Simulation summary

Q: What does PBEsol give for Mo4Nb2N3 in C2/m?
A: The average DOS within approximately ±0.2 eV of the Fermi level is 0.634 states/eV per atom.

Q: What does revPBE give for ScGeSbTe$_4$ in No. 66?
A: The energy relative to the I$\bar{4}$m2 ordering is 12.58 meV/atom.

Q: What does HSE06@PBE give for rhombohedral KO$_3$I?
A: The calculated E$_g$ is 3.54 eV.
In the lab, KO3I (P1) shows an optical gap of 4.02 eV (single crystal, 298 K, optical absorption edge).

Task: estimate the rev-vdW-DF2 result for NbW in No. 221.
Answer: average DOS within approximately ±0.2 eV of the Fermi level 0.583 states/eV per atom and average Fermi velocity 8.241 10⁵ m/s